tetragonal BaLa4Ag5 (P4/mmm) by r2SCAN meta-GGA → magnetic moment per atom 0.00 μ_B/atom